{"compound": "monoclinic Cs₄HBr₂F", "space_group": "P2/m, #10", "method": "r²SCAN+rVV10 shifted to the HSE06 gap", "n_b(589 nm)": 1.66, "refractive index along the a axis at 589 nm": 1.66, "index of refraction at 589 nm for light polarized perpendicular to the ab-plane": 1.68}
{"compound": "Ga2TiO5", "space_group": "P21", "method": "r²SCAN shifted to the HSE06 gap", "refractive index along the c axis at 589 nm": 2.03, "n_b(589 nm)": 2.03, "refractive index along a* (λ = 589 nm)": 2.06}
{"compound": "Zn3OF4", "space_group": "Cc", "method": "r²SCAN shifted to the HSE06 gap", "refractive index at 589 nm at 11° to the c axis": 1.62, "RI at 589 nm (vibration direction 31° from a)": 1.65, "n_b(589 nm)": 1.66}
{"compound": "KLi2NbSe4", "space_group": "I-42m", "method": "r²SCAN+rVV10 shifted to the HSE06 gap", "refractive index for 589 nm light polarised normal to the c axis": 2.68, "refractive index along the c axis at 589 nm": 2.75}
{"compound": "triclinic Cs₂Li₂TiO₄", "space_group": "P1̄, #2", "method": "r²SCAN shifted to the HSE06 gap", "refractive index at 589 nm in a direction 30° from the b axis": 1.79, "RI at 589 nm (vibration direction 29° from a)": 1.82, "refractive index at 589 nm at 29° to the c axis": 1.84}
{"compound": "hexagonal potassium phosphide (K₃P)", "space_group": "P6₃/mmc, #194", "method": "r²SCAN+rVV10 shifted to the HSE06 gap", "refractive index for 589 nm light polarised normal to the c axis": 2.88, "refractive index along the c axis at 589 nm": 2.99}
{"compound": "triclinic C₇H₉ClN₄O₄S", "space_group": "P1̄, #2", "method": "r²SCAN+rVV10 shifted to the HSE06 gap", "RI at 589 nm (vibration direction 36° from a)": 1.59, "refractive index at 589 nm at 32° to the c axis": 1.91, "refractive index at 589 nm in a direction 32° from the b axis": 2.57}
{"compound": "orthorhombic K₂NaAlAs₂", "space_group": "Ibam, #72", "method": "r²SCAN+rVV10 shifted to the HSE06 gap", "refractive index along the a axis at 589 nm": 2.84, "n_b(589 nm)": 2.80, "refractive index along the c axis at 589 nm": 2.95}